Computed values

At the r2SCAN meta-GGA level, a crystalline Nb3Mo/a-HfSiO4 gate stack, with 7 interfacial O atoms per nm² (remark: a learned potential made the glass; this method failed its lab check) shows an effective work function of 4.400 eV.

According to r2SCAN with HSE06's opening, amorphous SiO2/predominantly crystalline HfO2 with an oxide layer of 75% calcium and 25% phosphorus (remark: a learned potential made the glass) has a calculated slab gap of 4.892 eV.

According to r2SCAN meta-GGA, interfacial boron impurity on silicon lattice sites, CoSi2(001) on Si(001), with half a monolayer of cobalt (1.69·10¹⁴ at./cm²) (remark: another sort of site lies lower; the Fermi level reaches a band edge; an idealized interface; this method failed its lab check) has a shift of the electron barrier (doped less clean) of 0.21 eV.

At the HSE06+SOC level, the InGaAs (In content 43.75%)/In0.4375Al0.3125Ga0.25As interface, strained to InP (001) shows an electron barrier from the first layer into the second of 0.297 eV, a hole barrier from the first layer into the second of 0.169 eV, a calculated first layer's gap of 0.627 eV and a calculated second layer's gap of 1.094 eV.

According to r2SCAN+rVV10 with HSE06 band edges, the antiperovskite Ti3InN(110)/TiSi2-type RuAl2(001) interface (remark: this method failed a lab check: a barrier's change between two metals on one substrate) has an electron barrier of 0.84 eV and a hole barrier of -0.25 eV.

At the r2SCAN with HSE06 band edges level, 4H-SiC(0001) contacted by YCo3 (remark: this method failed its lab check) shows an electron barrier of 1.17 eV and a hole barrier of 1.97 eV.

At the r2SCAN meta-GGA level, AlGaN2(000-1) contacted by YSe shows an interface energy of 0.55 J/m².

According to r2SCAN with HSE06 band edges, a Pd3W/a-ZrO2 gate stack (remark: a learned potential made the glass; doubtful) has a hole barrier of 3.352 eV.

According to r2SCAN+rVV10, a tetragonal CoPt(101)/hexagonal AlB2(0001) stack has a work of separation of 4.10 J/m², a shortest distance across of 2.31 Å and a contact potential of 0.72 eV.

At the r2SCAN+rVV10 level, an AlB2-type YSi2(11-20)/tetragonal AgInS2(101) stack shows a shortest distance across of 2.30 Å and an interface dipole of -1.02 eV.

At the r2SCAN meta-GGA level, a Nb3Hf/a-HfO2 gate stack (remark: a learned potential made the glass) shows a work function of the parted electrode of 3.669 eV and a unrelaxed work of separation of 3.702 J/m².

At the r2SCAN with HSE06 band edges level, Si(100) contacted by NiSi2, with Ga segregated at the interface (remark: this method failed its lab check) shows an electron barrier of 0.35 eV and a hole barrier of 0.77 eV.

According to r2SCAN+rVV10, a cubic CsPbBr3(100)/orthorhombic Ba3P4(010) stack has a work of separation of 0.87 J/m², a shortest distance across of 2.69 Å and an interface dipole of 1.51 eV.

At the r2SCAN+rVV10 level, a hexagonal VB2(10-11)/α-Cr2O3(10-11) stack shows a shortest distance across of 1.43 Å and an interface dipole of -0.03 eV.

According to r2SCAN meta-GGA, Si(100) contacted by PdSi, with Sb segregated at the interface has an interface energy of 1.00 J/m².

According to r2SCAN+rVV10, TiAl(101) on a β-silicon nitride-structured Si3N4(0001) substrate (remark: this method failed its lab check) has a work of separation of 3.09 J/m², a work of adhesion (at most twice the metal's surface energy) of 3.09 J/m² and a contact angle of 59 degrees.

According to r2SCAN+rVV10, a rock-salt TbAs(100)/cubic SrSe(100) stack has a shortest distance across of 3.15 Å and an interface dipole of 0.53 eV.

According to r2SCAN+rVV10 with HSE06 band edges, CuAu(101) on a ScN(001) substrate has an electron barrier of -0.10 eV.

According to r2SCAN+rVV10, R-3m Ba3P2O8(0001) on P41212 SiO2(101) has a work of separation of 0.38 J/m², a shortest distance across of 2.58 Å and an interface dipole of -2.55 eV.

According to r2SCAN+rVV10, P4/nmm ZrS(001) on Cmcm InPO4(011) (remark: this method failed a lab check: work of separation) has a work of separation of 1.59 J/m².

At the r2SCAN+rVV10 level, a cubic Sc3InN(100)/tetragonal TiAlN2(001) [rock salt (100)] stack shows a work of separation of 1.60 J/m², a shortest distance across of 2.51 Å and a contact potential of 1.98 eV.

At the r2SCAN+rVV10 level, P63/mmc Ti(0001) on Fd-3m NdPt2(111) shows a work of separation of 3.57 J/m², a shortest distance across of 2.44 Å and a contact potential of 0.49 eV.

According to r2SCAN+rVV10, P63/mmc Lu(0001) on P6/mmm ThIr5(0001) has a work of separation of 5.98 J/m², a shortest distance across of 2.60 Å and a contact potential of -1.79 eV.

According to r2SCAN with HSE06 band edges, Sc3FeC4 on Si(001) (remark: this method failed its lab check) has an electron barrier of 0.19 eV and a hole barrier of 0.93 eV.

According to r2SCAN+rVV10, a WTeSe/PtTe2 heterobilayer has a binding energy of 15.96 meV/Å², a spacing of 3.634 Å and an interface dipole of 0.036 eV.

At the r2SCAN+rVV10 with HSE06 band edges level, tetragonal CdSnP2(100) deposited on cubic RbI(100) shows a valence offset (film less substrate) of 1.45 eV and a conduction offset (film less substrate) of -1.96 eV.

At the r2SCAN+rVV10 with HSE06 band edges level, the cubic Ca(111)/tetragonal MgSiAs2(110) interface (remark: this method failed a lab check: a barrier's change between two metals on one substrate) shows an electron barrier of 0.10 eV and a hole barrier of 1.66 eV.

At the r2SCAN+rVV10 with HSE06 band edges level, the hexagonal NiSb(0001)/orthorhombic CaH2(001) interface (remark: this method failed a lab check: a barrier's change between two metals on one substrate) shows an electron barrier of 1.45 eV and a hole barrier of 2.68 eV.

According to r2SCAN with HSE06 band edges, a crystalline Ti3AlN4/a-HfO2 gate stack, with 7 interfacial O atoms per nm² (remark: a learned potential made the glass; doubtful) has a hole barrier of 2.753 eV.

At the r2SCAN meta-GGA level, a largely disordered Ca3Zr/a-HfSiO4 gate stack, with 4.5 interfacial O atoms per nm² (remark: a learned potential made the glass; this method failed its lab check) shows an effective work function of 3.606 eV.

At the r2SCAN with HSE06 band edges level, a largely disordered Ba3Ni/a-HfO2 gate stack, with 4.5 interfacial O atoms per nm² (remark: a learned potential made the glass; doubtful) shows a hole barrier of 4.659 eV.

According to r2SCAN meta-GGA, substitutional As on the Si site at the ScSi(010)/Si(001) interface (1.69·10¹⁴ at./cm²) (remark: a lone dopant may differ; an idealized interface; this method failed its lab check) has an energy relative to the main interface site (in place of Si, in the interior of Si) of 1.50 eV, an energy relative to the main interface site (in place of Si, in the seventh atomic layer of Si) of 1.51 eV, an energy relative to the main interface site (in place of Si, in the third atomic layer of Si) of 1.57 eV, an energy relative to the main interface site (in place of Si, in the first atomic layer of Si) of 0.00 eV, an energy relative to the main interface site (in place of Si, in the third atomic layer of ScSi) of 0.48 eV and an energy relative to the main interface site (in place of Si, in the interior of ScSi) of 0.38 eV.